Simulation summary

Task: estimate the one-shot HSE06 on r²SCAN+rVV10 orbitals and geometries result for a free-standing (112) film of 8 cation layers cut from tetragonal (P42/nmc) ZrO2 (indexed on a 3.6 × 3.6 × 5.2 Å cell, with 1 HF taken up on each face per 37 Å² cell) (remark: not checked against measurements; it may have no barrier to the lower form; sensitive to the arrangement of H; only metastable; the k-mesh can miss a band edge).
Answer: bulk-referenced electron affinity (average of the two surfaces) 3.57 eV

Task: estimate the r²SCAN+rVV10 result for the reaction [C5H7O2]* + WCl5 → Cl* + [C5H7O2]WCl4 at a full inhibitor layer of acetylacetone (enol) (bound by Hacac + NH2* → C5H7O2* + NH3; 3.4 per nm²), less one molecule per cell, on a-Si₃N₄ with 4.3 NH₂/nm² and 4.3 NH/nm² (1.16 nm² cell) (remark: one patch of a glass that a learned potential made; the slab has a lower form).
Answer: Bader charge of the reacting Si atom at the transition state 3.07 e, Bader charge of the reacting O atom at the transition state -1.21 e, Bader charge of the reacting W atom at the transition state 2.31 e and Bader charge of the reacting Cl atom at the transition state -0.56 e

Task: estimate the r²SCAN+rVV10 result for the etch step (*Ge)2GeF2 + HF(g) → (*Ge)GeF3 + *GeH (HF breaking the Ge-Ge back bond; once the site has reacted with 1 HF) on H-terminated Ge(111) (one H per surface Ge atom) (1.25 nm² cell) (remark: this method missed its lab check on barriers).
Answer: intrinsic activation barrier (referenced to the adsorbed reactants) 1.60 eV, transition state energy E_TS referenced to the free reactants 1.16 eV and reverse barrier 1.26 eV

Q: What does r²SCAN-D4//ωB97X-D3(BJ) give for the gas-phase dissociative ionization e⁻ + MoCl3(OMe) → MoCl3⁺ + OCH3 + 2 e⁻ (remark: not checked against measurements)?
A: The 0 K thermochemical limit for the reaction is 12.09 eV.